{"compound": "SiO2/4H-SiC(1-100) stack", "system": "C atom (bonded to 4 Si at 1.86 to 1.90 Å; 2.3 Å from the defect's centre; 3.7 Å into the 4H-SiC from the interface) at interstitial H (charge -1; 5.5 Å into the 4H-SiC from the interface) in a stack", "method": "HSE06 ΔSCF", "remark": "atoms' shifts narrowly missed their lab check; one small model of the interface", "C 1s CLS vs. the mean BE inside defect-free 4H-SiC [eV]": -0.66}
{"compound": "Ru(0001), with a quarter layer of O in hcp hollows (2×2)", "system": "C atom (bonded to O and Co, and to 3 Ru of the surface; one of 3 alike) of intact adsorbed Co(CO)3(NO), coverage 0.99 per nm²", "method": "RPBE ΔSCF on r2SCAN+rVV10 geometries", "remark": "not checked against measurements", "C 1s CLS with the bare substrate's work function added, vs. gaseous Co(CO)3(NO) (C site bonded to O and Co) [eV]": -3.09}